Computed values

formula  system  functional  remark  shift of the vacuum level from the unmodified surface (against the potential deep in the slab) [eV]
H-terminated Ge(110) (one H per top Ge atom) with 1.5 H per nm² additionally adsorbed  1.36 nm² cell  r²SCAN+rVV10  a rebuilt layer, which a real surface needn't reach; this method missed its lab check on level shifts  0.04